When the reaction O-Co(iPr-amd)* + H2O + H2O → O-Co(OH)* + HiPr-amd + H2O (co-reactant's ligand exchange; following O-H* + Co(iPr-amd)2 → O-Co(iPr-amd)* + HiPr-amd; the grafted Co is bonded to one O and one OH of the surface; iPr-amd = N,N'-diisopropylacetamidinato) on α-cristobalite SiO2(101) with 4.9 single silanols per nm² (1.63 nm² cell) is calculated with r2SCAN+rVV10 (remark: the reference surface isn't in its lowest form; the reference surface relaxed to a lower form), the r(Co-O), bond formed, in the product geometry is 1.76 Å.